DFT results

2×1 reconstruction of Ge(100) saturated with one H per dimer atom, compared against amorphous SiO2 carrying 4.1 OH per nm², initial uptake of HfCl4 with no inhibitor, partial pressure of the precursor: 10 Pa by transition-state theory on HSE06-D3(BJ)//r2SCAN+rVV10 (no better than guessing on published processes) (remark: r2SCAN+rVV10 missed its lab check on sticking probabilities; first steps on ideal surfaces, not a film's selectivity; one patch of a glass that a learned potential made; the slab has a lower form; this approach missed its lab check on selectivity) → log₁₀[r_uptake(H-terminated Ge)/r_uptake(SiO2)] at 350 °C -9.3